First-principles data

HSE06 predicts that Si_i in quartz (SiO2) (P3221) (in its lowest form at each charge) (remark: not checked against measurements) has an algebraically smallest eigenvalue of P_ij, the elastic dipole tensor, in the +2 charge state with E_F at the valence-band edge (positive if the crystal expands) of -2.4 eV, a middle of the three eigenvalues of the elastic dipole P, charge state q = +2, Fermi level pinned at the VBM, P > 0 for expansion of 2.9 eV and a highest principal component of the elastic dipole tensor, P_max (charge state +2, Fermi level at the valence band maximum, positive for expansion of the host) of 9.9 eV.
DD-r²SCAN gives Na on Ga's site in beta-Ga2O3 (C2/m) (in its lowest form at each charge) (remark: the supercell may bias an open shell's anisotropy; not checked against measurements) an algebraically smallest eigenvalue of P_ij, the elastic dipole tensor, in the -1 charge state with E_F at the valence-band edge (positive if the crystal expands) of 8.0 eV, a middle of the three eigenvalues of the elastic dipole P, charge state q = -1, Fermi level pinned at the VBM, P > 0 for expansion of 12.0 eV and a highest principal component of the elastic dipole tensor, P_max (charge state -1, Fermi level at the valence band maximum, positive for expansion of the host) of 13.6 eV.
HSE06 gives the (N_O–Si_Ga) defect complex in InGaZnO4 (P2/m) (with its cations ordered, in its lowest form at each charge) (remark: not checked against measurements) an algebraically smallest eigenvalue of P_ij, the elastic dipole tensor, in the +2 charge state with E_F at the valence-band edge (positive if the crystal expands) of -3.2 eV, a middle of the three eigenvalues of the elastic dipole P, charge state q = +2, Fermi level pinned at the VBM, P > 0 for expansion of 3.0 eV and a highest principal component of the elastic dipole tensor, P_max (charge state +2, Fermi level at the valence band maximum, positive for expansion of the host) of 11.2 eV.
HSE06 gives N on O's site next to interstitial H in monoclinic HfO2 (P21/c) (in its lowest form at each charge) (remark: not checked against measurements) an algebraically smallest eigenvalue of P_ij, the elastic dipole tensor, in the +2 charge state with E_F at the valence-band edge (positive if the crystal expands) of -0.1 eV, a middle of the three eigenvalues of the elastic dipole P, charge state q = +2, Fermi level pinned at the VBM, P > 0 for expansion of 5.8 eV and a highest principal component of the elastic dipole tensor, P_max (charge state +2, Fermi level at the valence band maximum, positive for expansion of the host) of 9.8 eV.
HSE06 predicts that Fe_In in bixbyite In2O3 (Ia-3) (in its lowest form at each charge) (remark: the supercell may bias an open shell's anisotropy; not checked against measurements) has an algebraically smallest eigenvalue of P_ij, the elastic dipole tensor, in the +2 charge state with E_F at the valence-band edge (positive if the crystal expands) of -11.4 eV, a middle of the three eigenvalues of the elastic dipole P, charge state q = +2, Fermi level pinned at the VBM, P > 0 for expansion of -11.4 eV and a highest principal component of the elastic dipole tensor, P_max (charge state +2, Fermi level at the valence band maximum, positive for expansion of the host) of -5.1 eV.
DD-r²SCAN predicts that the (B_Si–B_Si) defect complex in 3C-SiC (in its lowest form at each charge) (remark: the pair may not be bound; not checked against measurements) has an algebraically smallest eigenvalue of P_ij, the elastic dipole tensor, in the -2 charge state with E_F at the valence-band edge (positive if the crystal expands) of -17.0 eV, a middle of the three eigenvalues of the elastic dipole P, charge state q = -2, Fermi level pinned at the VBM, P > 0 for expansion of -17.0 eV and a highest principal component of the elastic dipole tensor, P_max (charge state -2, Fermi level at the valence band maximum, positive for expansion of the host) of -16.6 eV.
PBEsol gives N_i in Mo (in the lowest form on its migration path) (remark: this method missed its lab check) a lowest principal value of the force dipole tensor (positive when it dilates the crystal) of 6.4 eV, a second-largest principal component of the elastic dipole tensor (positive if the defect expands the lattice) of 6.4 eV and a maximum eigenvalue of the elastic dipole tensor P_ij (positive = expansive) of 26.1 eV.
r2SCAN gives Si on N's site next to interstitial H in beta-Si3N4 (P63/m) (in its lowest form at each charge) (remark: the pair may not be bound; not checked against measurements) an algebraically smallest eigenvalue of P_ij, the elastic dipole tensor, in the +2 charge state with E_F at the valence-band edge (positive if the crystal expands) of 7.3 eV, a middle of the three eigenvalues of the elastic dipole P, charge state q = +2, Fermi level pinned at the VBM, P > 0 for expansion of 38.7 eV and a highest principal component of the elastic dipole tensor, P_max (charge state +2, Fermi level at the valence band maximum, positive for expansion of the host) of 38.7 eV.